1. Pd3Ga7 (space group Im-3m), (100) surface, ending in half a plane of Ga over PdGa4: r²SCAN work function Φ 4.35 eV
2. zirconium nitride (Zr8N5) (space group P-4m2), (001) facet, top layer ZrN, then Zr: r²SCAN work function Φ 3.17 eV
3. palladium germanide (Pd21Ge8) (space group I4_1/a), (100) facet, top layer PdGe, then 2 Pd: r²SCAN work function Φ 4.74 eV
4. NbZnAl intermetallic (space group Imma), (101) facet, top layer Nb, then Zn: r²SCAN work function Φ 3.93 eV
5. ZnV4GeC2 (space group P-6m2), (0001) facet, top layer Zn, then V: r²SCAN work function Φ 4.35 eV
6. Tb3Mn3Ga2Si (space group P-62m), (10-10) surface, ending in half a plane of Tb over Tb, Ga, Mn, TbMnSi and Mn: r²SCAN work function Φ 2.83 eV
7. Y3Sc3NiTe2 (space group P-62m), (11-20) surface, ending in Sc over 2 Y: r²SCAN work function Φ 3.43 eV
8. GaV2O5 (space group P-1), (010) surface, ending in 2 O over 2 O and 2 Ga: r²SCAN work function Φ 6.07 eV
9. TaW3 intermetallic (space group Fm-3m), (111) facet, top layer W, then W and W: r²SCAN work function Φ 4.29 eV
10. lanthanum magnesium oxide (La3MgO) (space group Pm-3m), (110) facet, top layer 2 La, then LaMgO: r2SCAN+rVV10 work function Φ 2.70 eV
11. PrPdSn intermetallic (space group P-62m), (0001) facet, top layer Pr3Pd, then Pd2Sn3: r²SCAN work function Φ 3.04 eV
12. scandium vanadium phosphide (ScVP) (space group P4/nmm), (101) facet, top layer a half layer of Sc, then V: r²SCAN work function Φ 3.16 eV
13. Ca2AuGa7 (space group P4mm), (001) surface, ending in half a plane of Ca over Ga: r²SCAN work function Φ 3.12 eV
14. Mg5Rh2 intermetallic (space group P6_3/mmc), (0001) facet, top layer Mg, then 3 Mg: r²SCAN work function Φ 3.39 eV
15. Cu4La3P4O2 (space group I4/mmm), (001) facet, top layer 2 Cu, then P: r²SCAN work function Φ 4.22 eV
16. lanthanum copper silicide (LaCu2Si2) (space group I4/mmm), (103) facet, top layer Cu, then Si: r²SCAN work function Φ 3.84 eV
17. Sr6Pd2Au (space group P-31m), (10-10) surface, ending in Sr2Au over Sr2Pd: r²SCAN work function Φ 2.69 eV
18. yttrium palladium silicide (Y3Pd2Si3) (space group Cmcm), (100) facet, top layer Y3Pd2Si3, then Y3Pd2Si3: r²SCAN work function Φ 3.83 eV
19. La3Ru4Sn13 (space group Pm-3n), (111) surface, ending in 3 Sn over 3 Sn: r²SCAN work function Φ 4.15 eV
20. Zr2Fe (space group I4/mcm), (101) surface, ending in Zr over Fe: r²SCAN work function Φ 3.57 eV
21. CmPt2 (space group Fd-3m), (111) facet, top layer a half layer of Pt, then Cm: r²SCAN work function Φ 3.45 eV
22. TmMgGa intermetallic (space group P-62m), (10-10) facet, top layer Ga, then Tm: r²SCAN work function Φ 4.02 eV
23. Fe3Co4Ga intermetallic (space group P4/mmm), (101) facet, top layer a half layer of Co, then 2 Fe, 2 Co and FeGa: r²SCAN work function Φ 4.18 eV
24. Ho4NiGa12 intermetallic (space group Im-3m), (111) facet, top layer Ni, then 3 Ga: r²SCAN work function Φ 4.34 eV